Q: What does optB88-vdW//rev-vdW-DF2 give for the reaction Rh(EtCp)(chd)* → Rh(EtCp)* + chd* on Rh(211) precovered with 7.9 O per nm² (1.78 nm² cell, chd: 1,3-cyclohexadiene) (remark: the same calculation in rev-vdW-DF2 missed its lab check on clean surfaces' barriers; the layer rearranges into a higher form than its reference, and a lower one may exist; it binds differently on the clean surface)?
A: The change in transition-state energy from the clean surface, with both energies relative to the gas is 2.06 eV.

Task: estimate the RPBE//rev-vdW-DF2 result for the reaction Mo(PhMe)2* + O* → Mo(cyclo[C(CH2)CHCHCHCHCH])(PhMe)* + OH* on Mo(110) precovered with 9.1 O per nm² (1.75 nm² of surface per periodic cell) (remark: the barrier may be too high, as the path starts above the reactants' lowest state; it binds differently on the clean surface; the clean surface's cell may differ in width).
Answer: change in transition-state energy from the clean surface, with both energies relative to the gas 1.73 eV

Q: What does rev-vdW-DF2 give for NH3(ads) → NH2(ads) + H(ads) on Ir(111) with 1.9 nm⁻² of preadsorbed hexafluoroacetylacetonate (1.61 nm² cell, hfac: hexafluoroacetylacetonate) (remark: this method missed its lab check on clean surfaces' barriers; the clean surface's cell may differ in width)?
A: The change in transition-state energy from the clean surface, with both energies relative to the gas is 0.08 eV.

Task: estimate the r2SCAN+rVV10//rev-vdW-DF2 result for the cleavage of BH3* into BH2* and H* on the (10-15) face of ruthenium predosed with 2.4 Me-amd per square nanometre (1.69 nm² cell, Me-amd: N,N'-dimethylacetamidinate) (remark: the same calculation in rev-vdW-DF2 missed its lab check on clean surfaces' barriers; the clean surface's cell may differ in width).
Answer: change in transition-state energy from the clean surface, with both energies relative to the gas 0.35 eV